Compound, Symmetry, Functional, Remark, Result, observed
Sr2ScOsO6, No. 225, r²SCAN, -, formation energy -2.78 eV/atom, -
NiCo3S4, No. 164, r2SCAN+rVV10, the magnetic order is undecided, largest atom-resolved magnetic moment 0.08 μ_B; saturation magnetization 0.00 T; magnitude of the spin polarisation of the Fermi-level density of states 5 %; FM stabilisation energy against the most favourable competing order 0.0 meV per magnetic atom, -
cobalt tellurite, No. 148, r2SCAN+U+rVV10, -, volume per atom 14.6 A^3/atom, -
MgCoC, No. 131, r²SCAN, -, largest atom-resolved magnetic moment 1.23 μ_B; saturation magnetization 0.00 T; magnitude of the spin polarisation of the Fermi-level density of states 0.00 %; FM stabilisation energy against the most favourable competing order -156 meV per magnetic atom, -
FeCrTe5, No. 14, r2SCAN+rVV10, -, crystal density 6.73 g/cm3; E_compound − E_competing phases 31 meV per atom; density of states at the Fermi level 0.22 per eV per atom, -
Ba2Fe3IrAs4, No. 129, r²SCAN, -, crystal density 7.25 g/cm3; E_compound − E_competing phases 130 meV per atom; atomization energy per atom 4.25 eV/atom; density of states at the Fermi level 0.25 per eV per atom, -
monoclinic zirconium molybdate, No. 15, r²SCAN, -, K_0 103 GPa, ZrMo2O8 (ε): bulk modulus = 74 GPa
CsLaFe12O20, F23, HSE06, -, volume per atom 15.2 A^3/atom, -